{"formula": "one niobium atom on an unsupported, defect-free monolayer of 1T-ZrS2", "xc": "r2SCAN+rVV10", "remark": "not checked against measurements", "penetration barrier through the sheet from the landing site [eV]": 2.61}
{"formula": "scandium–manganese neutral-atom pair in isolation", "case": "zero of energy at infinitely separated atoms, lowest electronic state obtained", "xc": "scalar-relativistic MP2", "remark": "not checked against measurements; less sure, as one determinant describes the pair poorly; far from CCSD(T), as second order isn't enough", "potential energy of interaction with the atoms 1.4 Å apart [eV]": -0.234, "potential energy of interaction with the atoms 1.5 Å apart [eV]": -1.260, "potential energy of interaction with the atoms 1.6 Å apart [eV]": -0.879, "potential energy of interaction with the atoms 1.8 Å apart [eV]": -1.166}
{"formula": "BaTiO3 perovskite", "case": "(001) film clamped to the lattice of SrMoO3, space group Cm, pseudocubic axes a ≤ b", "xc": "DFT-PBEsol", "remark": "not checked against measurements; the cell is polar, so this may be a frozen ferroelectric's response", "ionic dipole moment per unit volume from formal charges [μC/cm2]": 22.6}
{"formula": "the aqueous cleavage of the Si-Si bond of SiH2(OH)-Si(GeH3)3 (a cluster model of SiGe) by F⁻", "case": "3 further explicit waters, etchant at 1 mol/L, associative path", "xc": "PBE0-D3(BJ)/SMD//B3LYP-D4", "remark": "this method missed its lab check", "overall free-energy barrier ΔG‡ (25 °C, largest climb from the reactants or any earlier minimum) [kJ mol⁻¹]": 46.0, "log10 of the per-bond transition state theory rate in s⁻¹ at 25 °C in 1 M etchant": 4.7}
{"formula": "iridium interstitial in amorphous W36Si14N50", "case": "initial guess: largest voids, structure relaxed, mean across sites", "xc": "DFT-r2SCAN", "remark": "not checked against measurements; a learned potential made the glass; the glass settled further at some sites", "insertion energy relative to bulk Ir [eV]": 0.63}
{"formula": "TiO2 with a rutile-type crystal structure", "case": "(111) film strained 25% of the way to the lattice of RuO2, space group Imma, the ideal rutile cell's axes a ≤ b, single domain at 0 K and fixed strain", "xc": "DFT-PBEsol", "remark": "the same calculation in r2SCAN+rVV10 missed its lab check; undoped rutile TiO2 comes out much too soft", "orientationally averaged static dielectric constant": 362, "static out-of-plane permittivity": 447, "static relative permittivity along the a axis": 221, "static εr along b": 221, "static k value in the c direction": 640}
{"formula": "zirconium disilicide (ZrSi2)", "sg": "Cmcm", "case": "Si on the Zr site", "xc": "r2SCAN + dilute-defect thermodynamics", "remark": "not checked against measurements", "effective defect formation energy in the stoichiometric compound at low temperature [eV]": 1.81}
{"formula": "amorphous SiC:H with a hydrogen content of 42 at.% (simulation cell Si40C44H60)", "case": "reaction Si-CH3 + NH3 → Si-NH2 + CH4 of one molecule with one Si-CH3 bond, at one typical 1.89 Å bond of the attacked SiC4 unit, leaving-group C attached to 3 H and 1 Si, its other bonds at 104°, 109° and 122° to this one", "xc": "r2SCAN+rVV10", "remark": "barely checked against measurements; the glass is a bond-switching model; probably about 0.2 eV too low, to judge by coupled cluster on molecules", "barrier height ΔE‡ relative to the infinitely separated molecule and glass [eV]": 2.38, "activation barrier ΔE‡ referenced to the molecule's most stable precursor state at the bond [eV]": 2.75}
{"formula": "amorphous SiO2 surface with 4.1 OH groups per nm²", "case": "loss peak (mostly the O-H stretch of hydrogen-bonded OH bonded to Si) in the infrared difference spectrum (after less before, reacting groups only, field normal to the surface, 20 cm-1 line width) of the step O-H* + O-Hf(NEtMe)3* → (O)2Hf(NEtMe)2* + HNEtMe (earlier: Hf(NEtMe)4 binds at O-H and loses NEtMe as HNEtMe), cell area 1.5 nm²", "xc": "r2SCAN+rVV10", "remark": "such values missed their lab check in r2SCAN+rVV10; one small patch, and a learned potential made the glass; the product may have lower forms", "ω_harm [cm⁻¹]": 3093}
{"formula": "monoclinic HfO2", "sg": "P21/c", "case": "Al on Hf's site", "xc": "DD-RSH-CAM", "remark": "this method missed its lab check", "(+/-) CTL above the VBM [eV]": 1.95, "(+/-) CTL below the CBM [eV]": 4.84}
{"formula": "amorphous Al2O3 with 7.2 OH per nm²", "case": "Mo(CO)6 adsorbed on a full inhibitor layer of 1,2,4-triazole (bound by triazole + OH* → C2H2N3* + H2O; 2.7 per nm²), less one molecule per cell,, 1.11 nm² cell, gas at 10 Pa", "xc": "transition-state theory on ωB97M-V//r2SCAN+rVV10", "remark": "not checked against measurements; one patch of a glass that a learned potential made; the slab has a lower form; with estimated vibrations", "log10 of the equilibrium fractional coverage by the intact molecule at 250 °C, ignoring reactions": -6.8}
{"formula": "amorphous InGaZnO4", "case": "O atom (of a hydroxyl; neighbours Zn at 1.94 Å (which has 4 O), In at 2.09 Å (5 O); H at 0.972 Å; 0.97 Å from the defect) at interstitial H (charge +1; as a hydroxyl; nearest metals In at 2.6 Å, Ga at 2.7 Å, Zn at 2.7 Å, Zn at 2.8 Å and Ga at 3.0 Å), 1 eV broadening, energy scale calibrated to ZnO's measured peak", "xc": "LAK with a full core hole on r2SCAN geometries", "remark": "such values missed their lab check; a learned potential made the glass", "onset energy of the oxygen K-edge NEXAFS spectrum at the 0.25 Mb level [eV]": 533.14, "O K-edge XAS centroid (528–548 eV) [eV]": 539.47, "O K-edge XAS peak position (only peak) [eV]": 535.9}
{"formula": "gas-phase dissociative ionization e⁻ + SiMe2(OSiMe3)2 → SiMe2(OSiMe3)⁺ + OSiMe3 + 2 e⁻", "case": "parent molecule: octamethyltrisiloxane", "xc": "PBE0-D3(BJ)//ωB97X-D3(BJ)", "remark": "not checked against measurements", "reaction threshold energy from thermochemistry at 0 K [eV]": 11.59}
{"formula": "cubic diamond (carbon)", "case": "interstitial Zn atom, neutral charge state", "xc": "PBEsol (partly with r2SCAN force constants) + T-matrix", "remark": "not checked against measurements; from a small supercell, whose images affect the defect strongly", "resonant frequency of phonon–defect scattering [THz]": 6.9}
{"formula": "[WO2(C2H5O2)(OH)(H2O)] in water", "case": "distorted octahedral, singlet, ligand bound by 1 alcohol O and 1 alcohol OH, protonated at coordinated alcohol O; ligand, in any protonation state: ethylene glycol", "xc": "B3LYP-D4/C-PCM with no outer waters", "oxygen–hydrogen bond length for the most positive hydrogen [Å]": 0.971, "E_ZPE [kJ mol⁻¹]": 314.9, "coordination number of W": 6}
{"formula": "a-InGaZnO (In:Ga:Zn = 1:1:2)", "case": "Ga atom (bonded to 4 O; 2.98 Å from the defect) at an O vacancy holding two H (charge 0; as two H on metals; the missing O was bonded to 1 In and 3 Zn; nearest metals Zn at 1.8 Å, In at 2.1 Å, Zn at 2.1 Å, Zn at 2.6 Å and Zn at 3.5 Å)", "xc": "DFT-r2SCAN", "remark": "such values missed their lab check; a learned potential made the glass", "⁷¹Ga quadrupolar coupling constant C_Q [MHz]": 33.4, "quadrupolar asymmetry parameter ηQ": 0.46}